Simulation summary

| formula | symmetry | system | experimental value | method | remark | computed electronic band gap [eV] |
|---|---|---|---|---|---|---|
| tetragonal Sr3Ga2O6 | I4/mmm | - | - | r2SCAN meta-GGA | - | 1.8 |
| tetragonal LaV2ReO10 | I4/m | - | - | HSE06 hybrid DFT | - | 4.3 |
| orthorhombic Ba2ZnO3 | Immm | - | - | r2SCAN+rVV10 | - | 1.1 |
| cubic boron antimonide (BSb) | F-43m | - | - | HSE06 hybrid DFT | - | 1.2 |
| Mg7Sn8GeF48 | R-3 | start: r²SCAN | - | GW (G₀W₀@r2SCAN) | - | 6.9 |
| Tl2Si2O7 | C2/m | - | - | G0W0 with spin-orbit coupling | - | 3.1 |
| Hg2SO3F4 | P21/c | - | - | HSE06+D3 | - | 3.2 |
| monoclinic Sc4Ta4SiC6 | P2/m | - | - | r2SCAN meta-GGA | - | 0.0 |
| Ti8SnO | C2221 | - | - | r2SCAN meta-GGA | - | 0.0 |
| orthorhombic Sr4SiTeSe | I2_12_12_1 | - | - | HSE06 hybrid DFT | - | 1.4 |
| LiHgZn3InS6 | C2 | - | - | HSE06 hybrid DFT | - | 2.6 |
| tetragonal KAgHgGeS4 | I-4 | - | - | DD-RSH-CAM with spin-orbit coupling | - | 1.8 |
| orthorhombic Ba4Al6O12(O2) | Cmc2_1 | - | - | HSE06 hybrid DFT | - | 3.2 |
| triclinic GdHfW3(N2)(N3)23 | P1 | - | - | r2SCAN+rVV10 | - | 0.9 |
| rhombohedral MoSiN3H | R3m | - | - | r2SCAN+D4 | - | 2.0 |
| triclinic PdCd7P16 | P1 | - | - | r2SCANh | - | 0.7 |
| triclinic Cu3ZnGa2Si5AsP12 | P1 | - | - | DD-r2SCANH with spin-orbit coupling | - | 1.2 |
| triclinic Ag8Mn7ThF48 | P-1 | - | - | HSE06 hybrid DFT | - | 2.5 |
| rock-salt CdS | Fm-3m | - | CdS (P63mc): band gap = 2.4 eV (bulk) | DD-r2SCANH with spin-orbit coupling | - | 1.5 |
| monoclinic Rb8CrMo7Sb8O48 | Cm | - | - | HSE06 hybrid DFT | - | 2.5 |
| hexagonal TaNF2 | P-6m2 | - | - | HSE06 hybrid DFT | - | 3.1 |
| Li2HfO3 | C2/c | - | - | r2SCAN meta-GGA | - | 4.9 |
| rhombohedral InTi2(PO4)3 | R-3c | start: r²SCAN | - | GW (G₀W₀@r2SCAN) | - | 4.2 |
| tetragonal SrLaPrCo2ThO8 | P4bm | - | - | HSE06 hybrid DFT | 4f levels left out | 3.0 |